Simulation summary

Y₂CuGe₄O₁₂ (#2)
functional: r2SCAN+U
Ge 4p orbital occupancy per atom: 1.0
normalized first moment of the occupied Ge 4p projected density of states about the VBM: -4.21 eV
O 2p orbital occupancy per atom: 5.0
normalized first moment of the occupied O 2p projected density of states about the VBM: -2.46 eV

skutterudite iridium triarsenide
functional: DFT (r2SCAN)
bulk modulus K: 143 GPa
experimental value: bulk modulus = 150 GPa (skutterudite)

MgB (#69)
functional: DFT (r2SCAN)
g(EF): 0.20 per eV per atom

LiBiCoF₆ (#163)
functional: r2SCAN+U shifted to the HSE06 gap
long-wavelength limit of the optical refractive index n∞: 1.64
ε_inf: 2.67
589 nm refractive index: 1.66
zero-frequency electronic birefringence Δn(0): 0.006
refractive-index anisotropy at 589 nm: 0.007
νd: 43

Zr₃GaC (#63)
functional: DFT (r2SCAN)
calculated electronic band gap: 0.00 eV

SrCu3Mn4O12 (Im-3)
functional: r2SCAN+U
saturation magnetisation μ_0M_s: 0.55 T
Fermi-level spin polarization: -9 %

Sm₂Pt₆P₃ (#141)
functional: DFT (r2SCAN)
interband ε2 averaged over 800–2500 nm: 27

MoC₃OS₂Cl₇ (#7)
functional: r2SCAN+U+rVV10
S 3p orbital occupancy per atom: 3.5
normalized first moment of the occupied S 3p projected density of states about the VBM: -4.08 eV
Cl 3p orbital occupancy per atom: 5.2
normalized first moment of the occupied Cl 3p projected density of states about the VBM: -2.40 eV

Tl₂SrPuS₄ (#10)
functional: r2SCAN+rVV10
E(VB) − E(VB−1) in the spin channel of the valence-band maximum: 0.56 eV

Sr₂RuRhSi₂ (#115)
functional: DFT (r2SCAN)
bulk modulus K: 38 GPa

Y6Al3O (Cmc21)
functional: DFT (r2SCAN)
second-order elastic constant C44: 25.4 GPa
second-order elastic constant C55: 22.9 GPa
second-order elastic constant C66: 34.7 GPa

LaCoN₃ (#12)
functional: DFT (r2SCAN)
atomic volume: 15.7 Å^3/atom